Simulation summary

At the DFT-r2SCAN level, CaSiO3 (Imma, orthorhombic) shows a strongest infrared line of 416 cm-1, a strongest infrared line's intensity of 1045 km/mol, a total infrared intensity of 5138 km/mol and a highest polar longitudinal frequency of 895 cm-1.
At the r²SCAN and PBEsol+U level, Ba2Cu2CoO2S2 (I4/mmm, tetragonal) shows a strongest infrared line of 293 cm-1, a strongest infrared line's intensity of 1772 km/mol, a total infrared intensity of 4468 km/mol and a highest polar longitudinal frequency of 488 cm-1.